r2SCAN meta-GGA gives the (311) face of tetragonal Fe3Ir [P4/mmm] an electron work function of 4.29 eV.
r2SCAN meta-GGA predicts that the (01-12) face of rhombohedral TmLu2Fe9 [R-3m] has an electron work function of 3.58 eV.
DFT (PBEsol) gives the (102) face of MnP-type tungsten monophosphide an electron work function of 4.94 eV.
r2SCAN meta-GGA gives the (100) surface of Sc2In3Al [Cmmm] an electron work function of 3.93 eV.
r2SCAN meta-GGA predicts that the (10-14) face of rhombohedral Sc2SiS [R-3m] has an electron work function of 4.06 eV.
r2SCAN meta-GGA predicts that the (01-12) face of rhombohedral In2Ti5N3 [R-3m] has an electron work function of 3.66 eV.
r2SCAN meta-GGA predicts that the (211) face of cubic VCo [Fd-3m] has an electron work function of 3.78 eV.
r2SCAN meta-GGA gives the (110) face of orthorhombic LuPd2Si [Pnma] an electron work function of 4.26 eV.
r2SCAN meta-GGA predicts that the (001) face of orthorhombic Hf4ZrN6 [Cmcm] has an electron work function of 3.74 eV.
r2SCAN+rVV10 gives the (10-13) face of O1-lithium titanium disulfide an electron work function of 3.64 eV.
r2SCAN meta-GGA gives the (001) face of orthorhombic CaMg4Zn [Pmma] an electron work function of 3.07 eV.
r2SCAN meta-GGA predicts that the (01-12) surface of Ta6Zn7 [R-3m] has an electron work function of 4.29 eV.